Simulation summary

At the HSE06 level, the (110) surface of Pb2ZrTiO6 (I4mm) (ending in ZrTiO4 over Pb2O2, from the bulk band edges) shows a conduction band minimum below the vacuum level of 2.18 eV.
According to r2SCAN+rVV10, a (010)-oriented Ag2CdSnS4 surface (Pc, monoclinic) (AgCdS2 termination above SnS, from the bulk band edges) has a conduction band minimum below the vacuum level of 5.12 eV.
At the r2SCAN level, a (100)-oriented Hf3O3N2 surface (Cmcm, orthorhombic) (Hf3O3N2 termination above Hf3O3N2, from the bulk band edges) shows a conduction band minimum below the vacuum level of 1.79 eV.
According to r2SCAN, a (101)-oriented Be2SnGeP4 surface (I-4, tetragonal) (a half-occupied layer of P termination above Be, from the bulk band edges) has a conduction band minimum below the vacuum level of 3.78 eV.